Q: What does PET-MAD (a learned potential) give for Ge hopping along Ge(for Si³⁺)-O-Si⁴⁺ at a Si(110)/SiO2 interface, model G (across 7: Si-O-Si 130°) at -4.0% strain?
A: The formation energy E<sub>f</sub> relative to the atom in bulk crystalline Si is 1.80 eV and the E<sub>final</sub> − E<sub>initial</sub> for the jump is 1.51 eV.

Q: What does r2SCAN (VASP, relaxed) give for the Sb_Si impurity at film site 10 in wide sample 10 of the Si/a-Ti<sub>0.50</sub>Si<sub>0.50</sub> interface (local coordination 4 Ti + 3 Si)?
A: The E<sub>seg</sub> relative to the bulk is -1.11 eV, the electron Schottky barrier shift Δφ<sub>Bn</sub> is -0.029 eV and the ΔV (doped − undoped) is 9.00 Å3.